Computed values

- Zn3GaB6PO12 (R3m): r²SCAN Zn RMS displacement per axis at 298 K 0.073 angstrom, Ga RMS displacement per axis at 298 K 0.064 angstrom, B RMS displacement per axis at 298 K 0.061 angstrom, P RMS displacement per axis at 298 K 0.071 angstrom, O RMS displacement per axis at 298 K 0.066 angstrom
- ClFYb (P4/nmm): r²SCAN Yb RMS displacement per axis at 298 K 0.090 angstrom, Cl RMS displacement per axis at 298 K 0.102 angstrom, F RMS displacement per axis at 298 K 0.097 angstrom